First-principles data

Calculations on the reaction Rh(cod)(Cp)* → Rh(cod)* + (Cp)* on Rh(211) (cod: 1,5-cyclooctadiene) with RPBE//rev-vdW-DF2 yield a saddle-point energy with respect to the gaseous reactant of 0.27 eV.
With rev-vdW-DF2, we obtain for MoOCl4* → MoCl4* + O* on Mo-precovered, Si-terminated tetragonal MoSi2(112) (19.4 Mo/nm²) (cell cross-section 1.24 nm^2) (remark: this method missed its lab check on clean surfaces' barriers; the barrier may be far too high, as the path may not begin at the reactant's lowest pose; the surface itself rearranges; the layer rearranges into a lower form than its reference; only an estimate, as no saddle converged) a saddle-point energy with respect to the gaseous reactant of -7.39 eV.
Calculations on the reaction Si2Cl6* → 2 SiCl3* on Ni/Si-terminated NiSi(111) precovered with 2.6 Si per nm² (1.16 nm² cell) with RPBE//rev-vdW-DF2 (remark: only an estimate, as no saddle converged) yield a saddle-point energy with respect to the gaseous reactant of 1.95 eV.
With rev-vdW-DF2, we obtain for the reaction Ru(C6H6)(chd)* → Ru(chd)* + C6H6* on Ru(0001) precovered with 10.1 H per nm² (1.59 nm² cell, chd: 1,3-cyclohexadiene) (remark: this method missed its lab check on clean surfaces' barriers; the search may have missed a lower arrangement of the layer; the path may rise further; any barrier to entering the layer is left out; only an estimate, as no saddle converged) a saddle-point energy with respect to the gaseous reactant of -0.67 eV.
Calculations on the reaction Mo(N(CH3)2)4* → Mo(N(CH3)2)3* + N(CH3)2* on Mo(110) precovered with 4.6 NH per nm² (cell cross-section 1.75 nm^2) with RPBE//rev-vdW-DF2 yield a saddle-point energy with respect to the gaseous reactant of 0.74 eV and a transition-state destabilisation relative to the clean surface, both energies referenced to the gas (positive = less stable) of 1.26 eV.
With RPBE//rev-vdW-DF2, we obtain for the reaction AlCl* → Al* + Cl* on Al/Ni-terminated NiAl(110) precovered with 10.7 O per nm² (cell cross-section 0.94 nm^2) (remark: the surface itself rearranges; any barrier to entering the layer is left out; only an estimate, as no saddle converged; the top lies below the separated reactants or products) a saddle-point energy with respect to the gaseous reactant of -2.20 eV.
With r²SCAN+rVV10//rev-vdW-DF2, we obtain for the surface reaction Ir(CH2CHCH2)(CO)3_ads → Ir(CH2CHCH2)(CO)2_ads + CO_ads over Ir(111) (remark: the same calculation in rev-vdW-DF2 missed its lab check; it probably has a faster way to split) a saddle-point energy with respect to the gaseous reactant of -4.48 eV.
Calculations on HCl* → Cl* + H* on Co(0001) with RPBE//rev-vdW-DF2 (remark: the path may rise further; only an estimate, as no saddle converged) yield a saddle-point energy with respect to the gaseous reactant of 0.39 eV.
With rev-vdW-DF2, we obtain for bond scission in Al(CH3)3* to give Al(CH3)2* and CH3* on the Al3Sc(111) slab terminated by Al and Sc and precovered with scandium at 10.3 atoms/nm² (cell cross-section 1.16 nm^2) (remark: this method missed its lab check on clean surfaces' barriers; the barrier may be too high, as the path starts above the reactants' lowest state) a saddle-point energy with respect to the gaseous reactant of -2.07 eV and a transition-state destabilisation relative to the clean surface, both energies referenced to the gas (positive = less stable) of -1.21 eV.
Calculations on the reaction Al(CH3CH(CH2)CH3)2(CH3)* → Al(CH3CH(CH2)CH3)2* + CH3* on Al-terminated γ-TiAl(110) with RPBE//rev-vdW-DF2 yield a saddle-point energy with respect to the gaseous reactant of 0.27 eV.
Calculations on the reaction N2* → 2 N* on Al-terminated θ-CuAl2(001) with RPBE//rev-vdW-DF2 yield a saddle-point energy with respect to the gaseous reactant of 1.06 eV.
Calculations on the reaction SiBrI3* → SiBrI2* + I* on Si-terminated tetragonal WSi2(112) with optB88-vdW//rev-vdW-DF2 (remark: the same calculation in rev-vdW-DF2 missed its lab check) yield a saddle-point energy with respect to the gaseous reactant of -2.17 eV.
Calculations on the Br-transfer step from adsorbed AlBr3 to the W(110) surface, AlBr3* → AlBr2* + Br* with rev-vdW-DF2 (remark: this method missed its lab check) yield a saddle-point energy with respect to the gaseous reactant of -2.77 eV.
Calculations on the SiCl4(a) → SiCl3(a) + Cl(a) step on the C49-TiSi2(021) slab terminated by Si (bulk cell with a < c < b) with RPBE//rev-vdW-DF2 (remark: DFT didn't follow the whole path) yield a saddle-point energy with respect to the gaseous reactant of 1.18 eV.
With RPBE//rev-vdW-DF2, we obtain for the dissociation of Al(N(CH3)2)2(acac)* into Al(N(CH3)2)(acac)* and N(CH3)2* on Al/Ir-terminated IrAl(110) (acac: acetylacetonate) a saddle-point energy with respect to the gaseous reactant of 0.94 eV.
Calculations on the reaction SiCl3OC(CH3)(CHC(CH3)(O))* → SiCl2OC(CH3)(CHC(CH3)(O))* + Cl* on Ru/Si-terminated CsCl-type RuSi(110) with optB88-vdW//rev-vdW-DF2 (remark: the same calculation in rev-vdW-DF2 missed its lab check) yield a saddle-point energy with respect to the gaseous reactant of -0.54 eV.
Calculations on SiCl3OC(CH3)(CHC(CH3)(O))* → SiCl2OC(CH3)(CHC(CH3)(O))* + Cl* on Si-terminated CoSi2(111) with rev-vdW-DF2 (remark: this method missed its lab check) yield a saddle-point energy with respect to the gaseous reactant of -0.21 eV.
With RPBE//rev-vdW-DF2, we obtain for the reaction SiH2F2* → SiH2F* + F* on Si-terminated IrSi(011) (axes b < a < c) (remark: the path may rise further; only an estimate, as no saddle converged) a saddle-point energy with respect to the gaseous reactant of 0.92 eV.